Calculated properties

[r2SCAN+D4] CsCl2 (I4/mmm, tetragonal), point defect K_Cs, 1 in every 10 substituted: substitution energy = 0.20 eV